Calculated properties

Calculations on Si-N bond scission by aqueous HF in SiF3-NHSiF3 (a model cluster for Si3N4) (associative pathway, 3 additional explicit waters, etchant concentration 1 mol/L) with ωB97M-V/SMD//B3LYP-D4 (remark: this method missed its lab check) yield a free energy of the fourth transition state (Si–N bond breaking with hydrogen transfer) with respect to the isolated reactants at 25 °C of -20.1 kJ mol⁻¹ and a free energy of the product complex with respect to the isolated reactants at 25 °C of -38.0 kJ mol⁻¹.
With LC-ωPBE-D3(BJ)/SMD//B3LYP-D4, we obtain for the aqueous etch step in which HF breaks the Si-O bond of the Al-silicate cluster SiF3-OAl(OH)2(H2O) (associative pathway, 3 additional explicit waters, etchant concentration 1 mol/L) (remark: this method missed its lab check; in ωB97M-V/SMD it lies below a neighboring minimum, so is no barrier from that side; includes the metal's uptake of water; the metal may hold too few waters; forms with a further bridge, which can be much lower, were left out) a Gibbs free energy change at 25 °C from the separated reactants to transition state 4 (H-transfer step) of -27.0 kJ mol⁻¹.